Computed values

Formula & Space group & Case & observed & Method & Remark & Result \\
\hline
monoclinic Al$_{2}$NiCo & P2$_{1}$ & - & - & MACE-MPA-0 (machine-learned potential) & - & V/N 12.1 Å^3/atom \\
CdSe & Fm-3m & - & bulk modulus = 74 GPa (6-coordinate, high-pressure phase) & PBEsol & - & bulk modulus K 73 GPa \\
tetragonal CoVLi$_{2}$P$_{2}$ & P$\bar{4}$m2 & - & - & revPBE & - & DOS within ~0.4 eV of E$_{F}$ 0.632 states/eV per atom; spin polarization near the Fermi level 6.46 %; max. atomic spin moment m$_{s}$ 0.708 μB \\
cubic SnFe$_{2}$V & Fm$\bar{3}$m & neutral vanadium-site vacancy (v$_{\mathrm{V}}$), supercell size: 32 atoms, reference: pure elements & - & r²SCAN & not the ground state; doubtful: it includes the strain energy of another functional's geometry & ΔE$_{f}$ 2.36 eV \\
tetragonal Zn$_{2}$GeS$_{4}$ & I$\bar{4}$2m & (1 0 1) surface plane, thickness t = 9.3 Å & - & HSE06@PBE & - & computed energy band gap 3.78 eV \\
Cd2HgSeTe2 & P3m1 & - & - & PBEsol & - & ΔE$_{f}$ -0.33 eV/atom \\
GeSiO4 & C2 & (001) surface, 12.7 Å film & - & RPBE & - & computed energy band gap 3.34 eV \\
orthorhombic SnSiGe$_{2}$O$_{8}$ & Pmmm & - & - & MACE-MPA-0 (machine-learned potential) & - & V/N 10.0 Å^3/atom \\
Zr5Al2C3 & C2/m & W substituting for Zr (site 3 of 3), 1 in 15 & - & RPBE & doubtful: it includes the strain energy of another functional's geometry & substitutional energy 1.02 eV \\
Ti2N2O & Cc & - & - & r²SCAN & - & computed lowest direct band-gap energy E$_{dir}$ 1.714 eV \\
Si2CGe & R3m & (11-20) surface, 3.5 Å film & - & revPBE & - & ionization potential 4.95 eV \\
lithium fluoride (LiF) & - & neutral lithium-site vacancy (VLi), 32-atom host supercell, Li-rich regime & - & LDA & doubtful: it includes the strain energy of another functional's geometry & ΔE$_{f}$ 7.32 eV \\
CaPdPb & P-62m & - & - & PBEsol & - & DOS within ~0.4 eV of E$_{F}$ 0.469 states/eV per atom \\
rhombohedral HgSnSeTe & R3m & nanosheet, 4-layer-thick film & - & PBE+D3(BJ) & - & mean nearest-neighbour distance 2.786 angstrom; vertical height h between the lowest and highest atoms 29.09 angstrom; mean layer spacing 7.975 angstrom \\
triclinic InCu$_{2}$LaO$_{4}$ & P$\bar{1}$ & mercury on the indium site (HgIn), substituted fraction x = 1/4 & - & AM05 & - & total spin magnetic moment of the cell 0.967 μB; max. atomic spin moment m$_{s}$ 0.127 μB \\
rhombohedral Ti$_{2}$CN & R$\bar{3}$m & (10$\bar{1}$0) surface plane, thickness t = 3.5 Å & - & PBEsol & - & DOS within ~0.2 eV of E$_{F}$ 0.380 states/eV per atom \\